Simulation summary

We ran PBEsol on PbGe7 (P-4m2) and found that its E_form is 0.11 eV atom⁻¹.

When orthorhombic VPd5 intermetallic (Cmmm) is calculated with LAK, the DOS near E_F (about ±0.2 eV) is 0.903 states/eV per atom, the spin polarization near the Fermi level is 44.75 % and the largest single-site spin moment (m_max) is 1.641 Bohr magnetons.